Computed values

| Crystal | Theory | Remark | Result |
|---|---|---|---|
| lone copper adatom on a pseudomorphic Pt monolayer film on Ru(0001) | transition-state theory on r2SCAN+rVV10 | not checked against measurements; the added element's arrangement is assumed | single-path hopping rate in the most favorable direction at 25 °C 9.1e+09 s⁻¹; single-path hopping rate in the most favorable direction at 100 °C 2.7e+10 s⁻¹; single-path hopping rate in the most favorable direction at 250 °C 9.7e+10 s⁻¹ |
| adsorbed Ru monomer on C-modified Cu(100) (¼ ML C) | transition-state theory on r2SCAN+rVV10 | not checked against measurements; the adatom is metastable, as it's lower once it enters or rearranges the surface; the added element's arrangement is assumed; the prefactor is assumed, and may be tenfold off | single-path hopping rate in the most favorable direction at 25 °C 420000 s⁻¹; single-path hopping rate in the most favorable direction at 100 °C 1.5e+07 s⁻¹; single-path hopping rate in the most favorable direction at 250 °C 9e+08 s⁻¹; single-path hopping rate in the most favorable direction at 400 °C 9.4e+09 s⁻¹ |